First-principles data

- dimorphite (As₄S₃) (No. 62): r²SCAN+rVV10 bulk modulus 11 GPa [expt.: bulk modulus 17 GPa (dimorphite, isothermal, static compression)]
- monoclinic CuVO₂ (copper vanadium oxide) (No. 12): r²SCAN+U computed least direct gap 1.19 eV